Calculated properties

PbSeO4 (space group I41/a), (101) surface / DFT (r2SCAN) / surface energy: 0.36 J m⁻²
RbIn3Ta3WO12(10-14) slab (space group R-3m, #166) / DFT (r2SCAN) (remark: perhaps lowered by a distortion) / surface energy: 1.02 J m⁻²
Ta4GeC3 (space group R-3m), (01-15) surface / DFT (r2SCAN) / surface energy: 2.17 J m⁻²
Ba3Sc4O9(10-17) slab (space group R-3, #148) / DFT (r2SCAN) / surface energy: 1.12 J m⁻²
SrZrW2N6(100) slab (space group C2/c, #15) / DFT (r2SCAN) / surface energy: 1.41 J m⁻²
CaMgCl4 (space group P2/m), (10-1) surface / r²SCAN+rVV10 / surface energy: 0.36 J m⁻²
thorium monosilicide(131) slab (space group Cmcm, #63) / DFT (r2SCAN) / surface energy: 1.31 J m⁻²
CaLa2ZrO6(010) slab (space group P21, #4) / DFT (r2SCAN) / surface energy: 1.10 J m⁻²